First-principles data

We ran DFT (r2SCAN) on Ba2Ag5LaSe5S (space group Cm) and found that its shortest distance from Ba to its first shell of neighbours is 3.297 Å and its longest distance from Ba to its first shell of neighbours is 3.365 Å.